Computed values

a-SiO2 with free OH at 1.4 per nm², ligand transfer O* + WOF4 → O-WOF3* + F*, which hands F to a top Si atom (originally bonded to 4 O), 1.45 nm² cell
functional: transition-state theory on RPBE//r²SCAN+rVV10
remark: not checked against measurements; a higher saddle may lie on the way; one patch of a glass that a learned potential made; the site is in a strained three-membered ring; the surface is metastable, as it has a lower form
log10 of the reaction rate per free site (s⁻¹) from the gas at 1 Torr and 150 °C: -10.0
log10 of the reaction rate per free site (s⁻¹) from the gas at 1 Torr and 250 °C: -8.0
log10 of the reaction rate per free site (s⁻¹) from the gas at 1 Torr and 350 °C: -6.6

H-terminated Ge(110) except at the reaction site, reaction SiH2Br2(g) → SiH2Br* + Br* (dissociative adsorption) at two bonded surface atoms (bare Ge and bare Ge), 1.36 nm² cell
functional: transition-state theory on RPBE//r²SCAN+rVV10
remark: r2SCAN+rVV10 missed its lab check on barriers
log10 of the reaction rate per free site in s⁻¹ from the gas at 1 Torr and 300 °C: -5.8
log10 of the reaction rate per free site in s⁻¹ from the gas at 1 Torr and 400 °C: -4.8
log10 of the reaction rate per free site in s⁻¹ from the gas at 1 Torr and 500 °C: -4.1

β-Si3N4(0001) with 6.0 NH2 and 6.0 NH per nm², reaction N-H* + SiBr4 → N-SiBr3* + HBr (first ligand exchange), 1.50 nm² cell
functional: transition-state theory on RPBE//r²SCAN+rVV10
remark: r2SCAN+rVV10 missed its lab check on barriers; this method's largest rise lies between other states
log10 of the reaction rate per free site (s⁻¹) from the gas phase at 1 Torr and 100 °C: -14.7
log10 of the reaction rate per free site (s⁻¹) from the gas phase at 1 Torr and 200 °C: -11.6
log10 of the reaction rate per free site (s⁻¹) from the gas phase at 1 Torr and 300 °C: -9.5
log10 of the reaction rate per free site (s⁻¹) from the gas phase at 1 Torr and 400 °C: -8.0

2×1-reconstructed Si(001) with rebonded SB steps, otherwise H-terminated, reaction SiH2Br2(g) → SiH2Br* + Br* (dissociative adsorption) at two neighbouring rebonded atoms at a step's foot (bare Si and bare Si), 4.73 nm² cell
functional: transition-state theory on HSE06-D3(BJ)//r²SCAN+rVV10
remark: r2SCAN+rVV10 missed its lab check on barriers; a lower path may exist
log10 of the reaction rate per free site in s⁻¹ from the gas at 1 Torr and 600 °C: 4.2
log10 of the reaction rate per free site in s⁻¹ from the gas at 1 Torr and 800 °C: 3.7
log10 of the reaction rate per free site in s⁻¹ from the gas at 1 Torr and 1000 °C: 3.4

H/Si0.5Ge0.5(100)-(2×1) with 1 H on every dimer atom, reaction Si-H* + AlCl3 → Si-AlCl2* + HCl (ligand exchange on a hydrogen-ended surface), 1.22 nm² cell
functional: transition-state theory on r²SCAN+rVV10
remark: not checked against measurements; one random arrangement of the alloy; the products lie above the transition state
log10 of the reaction rate per free site in s⁻¹ from the gas at 1 Torr and 100 °C: -7.6
log10 of the reaction rate per free site in s⁻¹ from the gas at 1 Torr and 200 °C: -5.5
log10 of the reaction rate per free site in s⁻¹ from the gas at 1 Torr and 300 °C: -4.2
log10 of the reaction rate per free site in s⁻¹ from the gas at 1 Torr and 400 °C: -3.2
log10 k_ads→TS (k in s⁻¹) at 100 °C: -5.9
log10 k_ads→TS (k in s⁻¹) at 200 °C: -1.9